DFT results

r2SCAN meta-GGA run on Rb2LiRhF6 in R-3m finished: energy offset between the first and second valence bands = 0.00 eV
r²SCAN+rVV10 run on YInSe3 in P3m1 finished: energy offset between the first and second valence bands = 0.00 eV
r²SCAN+rVV10 run on C3H4BrCdN3S in P2_1/c finished: energy offset between the first and second valence bands = 0.00 eV
r²SCAN+rVV10 run on C12H10Br3N3O2 in P-1 finished: energy offset between the first and second valence bands = 0.16 eV
r²SCAN+rVV10 run on CsTlCaBr6 in P312 finished: energy offset between the first and second valence bands = 0.00 eV
r²SCAN+rVV10 run on NdSmBr3 in C2/m finished: energy offset between the first and second valence bands = 0.21 eV
r²SCAN+rVV10 run on TlBiBr4 in C2/c finished: energy offset between the first and second valence bands = 0.10 eV
r²SCAN+rVV10 run on C32H18F4 in P-1 finished: energy offset between the first and second valence bands = 0.77 eV
r2SCAN meta-GGA run on Li4ZnTeO6 in C2 finished: energy offset between the first and second valence bands = 0.06 eV
r2SCAN meta-GGA run on CdPaTaO6 in P-31c finished: energy offset between the first and second valence bands = 0.00 eV
r²SCAN+rVV10 run on Ba3GaS4Cl in Pnma finished: energy offset between the first and second valence bands = 0.00 eV
r2SCAN meta-GGA run on strontium hafnium oxide (SrHfO3) in P4/mbm finished: energy offset between the first and second valence bands = 0.00 eV
r²SCAN+rVV10 run on Tl2SrSe2 in R-3m finished: energy offset between the first and second valence bands = 1.26 eV
r2SCAN meta-GGA run on CaPd3O6 in Cmmm finished: energy offset between the first and second valence bands = 0.38 eV
r2SCAN meta-GGA run on NaTl(BH4)2 in R-3m finished: energy offset between the first and second valence bands = 1.17 eV
r²SCAN+rVV10 run on K3BiAs6Se12 in P-3 finished: energy offset between the first and second valence bands = 0.18 eV
r2SCAN meta-GGA run on ternary skutterudite Rh2Ge3S3 finished: energy offset between the first and second valence bands = 0.96 eV
r2SCAN meta-GGA run on Cu10Te4S13 in Cm finished: energy offset between the first and second valence bands = 0.07 eV
r²SCAN+rVV10 run on C15H13BrCl2N2O3 in P-1 finished: energy offset between the first and second valence bands = 0.00 eV
r²SCAN+rVV10 run on ZrHSI in R3m finished: energy offset between the first and second valence bands = 0.63 eV
r²SCAN+rVV10 run on Sr5Mo2P7 in P-1 finished: energy offset between the first and second valence bands = 0.15 eV
r²SCAN+rVV10 run on C5H7Cl2N5O in Pnma finished: energy offset between the first and second valence bands = 0.00 eV
r2SCAN meta-GGA run on Al2CTe in I-42d finished: energy offset between the first and second valence bands = 0.00 eV
r²SCAN+rVV10 run on GaSiAsSe in P3m1 finished: energy offset between the first and second valence bands = 1.17 eV